First-principles data

Calculations on Hf4C2TeSe [R3m] (2 + 2 superlattice) with MACE-MPA-0 (machine-learned potential) yield an E_form of -1.02 eV per atom.
With hybrid DFT (HSE06), we obtain for tetragonal TaRh [P4/mmm, no. 123] (remark: doubtful: it includes the strain energy of another functional's geometry) an E_form of -0.61 eV per atom.
With BEEF-vdW, we obtain for orthorhombic ordered Sr1.5Ca1.5Zn [Pmma, no. 51] (2/2 SL) (remark: doubtful: it includes the strain energy of another functional's geometry) an E_form of -0.11 eV per atom.
Calculations on rhombohedral Hg4SrAs2 [R-3m, no. 166] with DFT (LDA) (remark: doubtful: it includes the strain energy of another functional's geometry) yield an E_form of -0.21 eV per atom.
Calculations on rhombohedral Cr3Mo3Ge2 [R32, no. 155] (1/1 SL) with r²SCAN+rVV10 yield an E_form of -0.02 eV per atom.
Calculations on trigonal CaSn2Se3 [P-3m1, no. 164] with hybrid DFT (HSE06) yield an E_form of -0.96 eV per atom.
Calculations on monoclinic Zr2SnPt [C2/m, no. 12] (4/4 SL) with DFT-PBEsol yield an E_form of -0.77 eV per atom.
With PET-OMat-S (machine-learned potential), we obtain for TaCo4Cu [F-43m] an E_form of -0.08 eV per atom.